DFT results

low-density amorphous InGaZnO4 (4.75 g/cm³), In atom (bonded to 6 O at 2.14 to 2.29 Å), defect-free, quenched sample 8
functional: r²SCAN
remark: such values missed their lab check, which had only other elements; a learned potential made the glass; the sign means little, as η is near 1
quadrupole coupling C_Q of ¹¹⁵In: -136 MHz
field-gradient asymmetry η: 0.99